Calculated properties

Formula, Space group, System, Method, Remark, Isotropic hyperfine parameter a for ²⁷Al [MHz], ²⁷Al anisotropic hyperfine constant b (A∥ = a + 2b) [MHz]
wurtzite AlN, "P6_3mc, #186", "defect pair of a nitrogen vacancy and gallium replacing aluminum (VN–GaAl), charge +2, spin 1/2, about Cs symmetry, nucleus: Al with 4 N at 1.87 to 1.91 Å, 3.02 Å from the atom with the most spin, mean of 2 alike", HSE06, "rough, as it's sensitive to the k-mesh; the isotropic part lacks core polarization", 9.30, 0.69